Computed values

| formula | system | theory | remark | result |
|---|---|---|---|---|
| W_Nb in a-Ni60Nb40 | mean across local environments, one per site | r²SCAN | not checked against measurements; a learned potential made the glass; only 2 sites gave a value; sites were chosen for an easy hop of the host's atom | solute–vacancy binding energy for an adjacent Nb vacancy (positive = attraction) -0.13 eV; barrier to jump into a neighbouring Nb vacancy 1.27 eV |
| Al_Nb in a-NbN | mean across local environments, one per site | r²SCAN | not checked against measurements; a learned potential made the glass; sites were chosen for an easy hop of the host's atom | solute–vacancy binding energy for an adjacent Nb vacancy (positive = attraction) 0.13 eV; barrier to jump into a neighbouring Nb vacancy 0.68 eV; activation energy offset from niobium self-diffusion by vacancy hopping (migration energy difference minus vacancy binding energy) -1.05 eV |
| W on Nb's site in amorphous NbN | mean over sites | PBEsol on r2SCAN geometries | not checked against measurements; a learned potential made the glass; sites were chosen for an easy hop of the host's atom | solute–vacancy binding energy for an adjacent Nb vacancy (positive = attraction) -0.05 eV |